DFT results

At the GLLB-SC level, vacancy-ordered double perovskite rubidium hexabromostannate (space group Fm3̄m, no. 225) (-0.75% biaxial strain in the (001) plane) (remark: doubtful) shows a directionally averaged hole effective mass (harmonic mean) of 1.273 m_0.
At the PBE+D3(BJ) level, InGa3Se4 (space group P3m1) shows a directionally averaged hole effective mass (harmonic mean) of 0.172 m_0.
At the DFT (PBE) level, ScLu2AlO6 (space group R3) (remark: doubtful) shows a directionally averaged hole effective mass (harmonic mean) of 2.323 m_0.
According to r2SCAN meta-GGA, Cd1 O6 Rb2 Se2 (space group R3̄m, no. 166) (remark: doubtful) has a directionally averaged hole effective mass (harmonic mean) of 7.805 m_0.
At the DFT (PBE) level, Cd3 Se1 Te2 (space group Cm, no. 8) (-1% uniaxial strain along [001]) shows a directionally averaged hole effective mass (harmonic mean) of 0.152 m_0.
According to DFT (PBEsol), ordered In₀.₅Ga₀.₂₅Al₀.₂₅As (space group Pmm2, no. 25) (-0.8% biaxial strain in the (100) plane) (remark: doubtful: the gap is so narrow that the bands may be inverted) has a directionally averaged hole effective mass (harmonic mean) of 0.058 m_0.
According to DFT (PBE), O6 Si2 Ti1 (space group C222, no. 21) has a directionally averaged hole effective mass (harmonic mean) of 2.063 m_0.
At the r2SCAN+D3(BJ) level, ruthenium(VIII) oxide (space group C2/c, no. 15) (at 8 GPa) shows a directionally averaged hole effective mass (harmonic mean) of 1.431 m_0.
According to r2SCAN+rVV10, Al3 B5 N6 P2 (space group P3m1, no. 156) has a directionally averaged hole effective mass (harmonic mean) of 0.120 m_0.
At the r2SCAN+rVV10 level, SnPbSi2O8 (space group Pmmm) shows a directionally averaged hole effective mass (harmonic mean) of 1.487 m_0.
At the PBE+D3(BJ) level, HfZrCl8 (space group P2) (-1.5% biaxial strain in the (001) plane) (remark: doubtful) shows a directionally averaged hole effective mass (harmonic mean) of 1.944 m_0.
At the RPBE+D3 level, ordered InSe₀.₅S₀.₅ (space group Pmn2₁, no. 31) (at 6 GPa) shows a directionally averaged hole effective mass (harmonic mean) of 0.243 m_0.
According to DFT (PBEsol), Ag1 F5 Li4 (space group C2/m, no. 12) (+0.75% biaxial strain in the (001) plane) (remark: doubtful) has a directionally averaged hole effective mass (harmonic mean) of 7.001 m_0.
At the DFT-LDA level, Ca2 F8 Sn1 Sr1 (space group P4mm, no. 99) shows a directionally averaged hole effective mass (harmonic mean) of 1.701 m_0.
According to DFT (PBEsol), Al1 Bi2 O6 Sc1 (space group R3, no. 146) (+3% biaxial strain in the (0001) plane) (remark: doubtful) has a directionally averaged hole effective mass (harmonic mean) of 2.180 m_0.
At the vdW-DF-cx level, O6 Si2 Sn1 (space group C2, no. 5) shows a directionally averaged hole effective mass (harmonic mean) of 2.977 m_0.
According to DFT (PBE), In1 N4 Sc2 Y1 (space group I4̄m2, no. 119) has a directionally averaged hole effective mass (harmonic mean) of 0.409 m_0.
At the GFN1-xTB (tight binding) level, C7 Si6 Sn1 (space group R3m, no. 160) shows a directionally averaged hole effective mass (harmonic mean) of 1.557 m_0.
At the DFT (PBEsol) level, In2GaAl3N6 (space group Cm) (-2.25% biaxial strain in the (001) plane, other dimensions held) shows a directionally averaged hole effective mass (harmonic mean) of 1.220 m_0, an energy difference ΔE with respect to the unstrained lattice of 16.77 meV per atom and a ⟨σ∥⟩ (tension positive) of -10.09 GPa.
At the DFT (PBE) level, ordered SrZr₀.₅Hf₀.₅O₃ (space group Pmm2, no. 25) (remark: doubtful) shows a directionally averaged hole effective mass (harmonic mean) of 1.391 m_0.
According to r2SCAN meta-GGA, ordered PbZr₀.₅Ti₀.₅O₃ (space group Amm2, no. 38) (remark: doubtful) has a directionally averaged hole effective mass (harmonic mean) of 0.622 m_0.
According to DFT (PBEsol), ordered Sn₀.₂₅Si₀.₇₅C (space group Cm, no. 8) has a directionally averaged hole effective mass (harmonic mean) of 0.668 m_0.
According to GFN1-xTB (tight binding), a sheet of PtZrTiS6 (+0.75% biaxial strain in its plane) has a directionally averaged hole effective mass (harmonic mean) of 0.700 m_0, an energy difference ΔE with respect to the unstrained lattice of 0.819 meV per atom and a mean normal membrane stress (tension positive) of 0.475 N/m.
According to DFT (PBEsol), Ge1 O10 Zr4 (space group Immm, no. 71) (remark: doubtful) has a directionally averaged hole effective mass (harmonic mean) of 0.900 m_0.